Simulation summary

crystal  symmetry  case  functional  result
Zr5HfBC5  No. 12  no spin  DFT (r2SCAN)  E_form -0.9 eV atom⁻¹
Cu4Zr3Si2  No. 189  -  DFT (r2SCAN)  magnetic moment per atom 0.0 μ_B/atom